Task: estimate the LDA result for layered hexagonal (held flat) AlN with Zn on 16.7% of the cation sites and Ti on 16.7% of the cation sites (clamped to the wurtzite phase's (0001) plane at +2% biaxial strain, one quasi-random Al32Zn8Ti8N48 cell) (remark: not checked against measurements).
Answer: energy relative to the wurtzite film 166.2 meV per formula unit